DFT results

4H-SiC, Be substitutional on Si paired with H in an interstitial position, k-type Si site, M = 1 μB (q = 0), M = 0 μB (q = -1), metastable structure at q = -1 by DD-r2SCAN (remark: from an extrapolated curve; such values missed their lab check) -> ΔE_rel at q = 0, initial geometry q = -1 0.28 eV, Huang–Rhys factor on the q = 0 potential energy surface, starting from the q = -1 structure 4.7
Si, substitutional Se dopant, spin state with total moment 1 μB for defect charge +1 and 0 μB for defect charge 0 by HISS (remark: such values missed their lab check) -> ΔE_rel at q = +1, initial geometry q = 0 0.02 eV, Huang–Rhys factor on the q = +1 potential energy surface, starting from the q = 0 structure 0.51, accepting-mode phonon energy ħΩ for charge state +1, along the +1/0 configuration coordinate 38 meV, ΔE_rel at q = 0, initial geometry q = +1 0.02 eV, Huang–Rhys factor on the q = 0 potential energy surface, starting from the q = +1 structure 0.50, accepting-mode phonon energy ħΩ for charge state 0, along the +1/0 configuration coordinate 38 meV
alpha-quartz SiO2 (P3221, no. 154), Te substitutional on O, spin state with total moment 1 μB for defect charge +3 and 2 μB for defect charge +2 by r²SCAN (remark: it has rearranged away from the named sites; a lower electronic state was found; an unsure charge correction; one charge would lose its carrier to a band; from an extrapolated curve; such values missed their lab check) -> ΔE_rel at q = +3, initial geometry q = +2 1.51 eV, Huang–Rhys factor on the q = +3 potential energy surface, starting from the q = +2 structure 58
wurtzite GaN (P63mc), interstitial F, net spin 1 μB at charge 0 and 0 μB at charge -1 by HSE (remark: one charge is never the lowest (negative U); from an extrapolated curve; such values missed their lab check) -> ΔE_rel at q = 0, initial geometry q = -1 1.36 eV, Huang–Rhys factor on the q = 0 potential energy surface, starting from the q = -1 structure 63
monoclinic HfO2 (P21/c), vanadium (V, which isn't a vacancy) on Hf's site, net spin 1 μB at charge +2 and 0 μB at charge +1 by DD-r2SCAN (remark: the same atoms are lower as another defect; from an extrapolated curve; such values missed their lab check) -> ΔE_rel at q = +2, initial geometry q = +1 1.19 eV, Huang–Rhys factor on the q = +2 potential energy surface, starting from the q = +1 structure 36
m-ZrO2, Os substitutional on Zr, total magnetization (μB): 1 for q = -3, 0 for q = -4, metastable minimum for q = -4 by r²SCAN (remark: one charge is never the lowest (negative U); it has rearranged away from the named sites; one charge would lose its carrier to a band; such values missed their lab check) -> ΔE_rel at q = -3, initial geometry q = -4 0.78 eV, Huang–Rhys factor on the q = -3 potential energy surface, starting from the q = -4 structure 23, accepting-mode phonon energy ħΩ for charge state -3, along the -3/-4 configuration coordinate 25 meV, ΔE_rel at q = -4, initial geometry q = -3 0.62 eV, Huang–Rhys factor on the q = -4 potential energy surface, starting from the q = -3 structure 19, accepting-mode phonon energy ħΩ for charge state -4, along the -3/-4 configuration coordinate 23 meV
α-Al2O3, vacant Al site, total magnetization (μB): 2 for q = +1, 3 for q = 0, metastable minimum for q = 0 by r²SCAN (remark: the spin is unsure; a lower electronic state was found; one charge would lose its carrier to a band; from an extrapolated curve; such values missed their lab check) -> ΔE_rel at q = +1, initial geometry q = 0 2.04 eV
diamond-cubic Ge (Fd-3m), Sn on Ge's site next to interstitial H, net spin 1 μB at charge 0 and 0 μB at charge -1 by DD-r2SCAN (remark: one charge is never the lowest (negative U); such values missed their lab check) -> ΔE_rel at q = 0, initial geometry q = -1 0.09 eV, Huang–Rhys factor on the q = 0 potential energy surface, starting from the q = -1 structure 7.5, accepting-mode phonon energy ħΩ for charge state 0, along the 0/-1 configuration coordinate 12 meV, ΔE_rel at q = -1, initial geometry q = 0 0.10 eV, Huang–Rhys factor on the q = -1 potential energy surface, starting from the q = 0 structure 8.0, accepting-mode phonon energy ħΩ for charge state -1, along the 0/-1 configuration coordinate 13 meV
InGaZnO4 (P2/m, no. 10), Se substitutional on O, cation-ordered structure, O site coordinated by 1 Ga + 3 In, average distance 2.15 Å, total magnetic moment 1 μB for q = +3 and 0 μB for q = +2, metastable configuration for q = +2 by DD-r2SCAN (remark: it has rearranged away from the named sites; one charge is never the lowest (negative U); an unsure charge correction; such values missed their lab check) -> ΔE_rel at q = +3, initial geometry q = +2 1.01 eV, ΔE_rel at q = +2, initial geometry q = +3 1.88 eV
β-Ga2O3, vacant Ga site, at the Ga site with 4 O neighbors (average distance 1.84 Å), spin moment 2 μB in the +1 charge state and 1 μB in the 0 charge state by HSE (remark: the same atoms are lower as another defect; one charge is never the lowest (negative U); such values missed their lab check) -> ΔE_rel at q = +1, initial geometry q = 0 1.31 eV, Huang–Rhys factor on the q = +1 potential energy surface, starting from the q = 0 structure 37, accepting-mode phonon energy ħΩ for charge state +1, along the +1/0 configuration coordinate 30 meV, ΔE_rel at q = 0, initial geometry q = +1 1.37 eV, Huang–Rhys factor on the q = 0 potential energy surface, starting from the q = +1 structure 37, accepting-mode phonon energy ħΩ for charge state 0, along the +1/0 configuration coordinate 32 meV
gamma-InSe (R3m), interstitial W by r2SCAN+rVV10 with HSE06 band edges (remark: a lower state may be missing; an unsure finite-size correction; unreliable, as a larger cell changes the relaxation energy greatly) -> lattice relaxation energy for hole capture by the +2 charge state 0.23 eV, mean phonon energy ħω for hole capture at q = +2 17 meV
AlN, N antisite on the Al site, spin state with total moment 0 μB for defect charge +2 and 1 μB for defect charge +1 by r²SCAN (remark: such values missed their lab check) -> ΔE_rel at q = +2, initial geometry q = +1 0.73 eV, Huang–Rhys factor on the q = +2 potential energy surface, starting from the q = +1 structure 13, accepting-mode phonon energy ħΩ for charge state +2, along the +2/+1 configuration coordinate 49 meV, ΔE_rel at q = +1, initial geometry q = +2 2.27 eV, Huang–Rhys factor on the q = +1 potential energy surface, starting from the q = +2 structure 51, accepting-mode phonon energy ħΩ for charge state +1, along the +2/+1 configuration coordinate 42 meV
β-Si3N4, Ge substitutional on Si paired with a vacant N site, 3-fold Si-coordinated N site, mean distance 1.73 Å, total magnetic moment 0 μB for q = +1 and 1 μB for q = 0, metastable configuration for q = +1 by HSE (remark: such values missed their lab check) -> ΔE_rel at q = +1, initial geometry q = 0 0.99 eV, Huang–Rhys factor on the q = +1 potential energy surface, starting from the q = 0 structure 23, accepting-mode phonon energy ħΩ for charge state +1, along the +1/0 configuration coordinate 36 meV, ΔE_rel at q = 0, initial geometry q = +1 1.03 eV, Huang–Rhys factor on the q = 0 potential energy surface, starting from the q = +1 structure 23, accepting-mode phonon energy ħΩ for charge state 0, along the +1/0 configuration coordinate 39 meV
zinc blende Si0.5Ge0.5, B in an interstitial position, ordered alloy, total magnetic moment 0 μB for q = +1 and 1 μB for q = 0, metastable configuration for q = 0 by r²SCAN (remark: one charge is never the lowest (negative U); such values missed their lab check) -> ΔE_rel at q = +1, initial geometry q = 0 0.18 eV, Huang–Rhys factor on the q = +1 potential energy surface, starting from the q = 0 structure 8.5, accepting-mode phonon energy ħΩ for charge state +1, along the +1/0 configuration coordinate 21 meV, ΔE_rel at q = 0, initial geometry q = +1 0.06 eV, Huang–Rhys factor on the q = 0 potential energy surface, starting from the q = +1 structure 3.7, accepting-mode phonon energy ħΩ for charge state 0, along the +1/0 configuration coordinate 16 meV
bixbyite In2O3 (Ia-3, no. 206), Fe substitutional on In, 6-fold O-coordinated In site, mean distance 2.18 Å, total magnetic moment 3 μB for q = +2 and 4 μB for q = +1, metastable configuration for q = +1 by DD-r2SCAN (remark: such values missed their lab check) -> ΔE_rel at q = +2, initial geometry q = +1 0.78 eV, Huang–Rhys factor on the q = +2 potential energy surface, starting from the q = +1 structure 20, accepting-mode phonon energy ħΩ for charge state +2, along the +2/+1 configuration coordinate 33 meV, ΔE_rel at q = +1, initial geometry q = +2 1.04 eV, Huang–Rhys factor on the q = +1 potential energy surface, starting from the q = +2 structure 27, accepting-mode phonon energy ħΩ for charge state +1, along the +2/+1 configuration coordinate 35 meV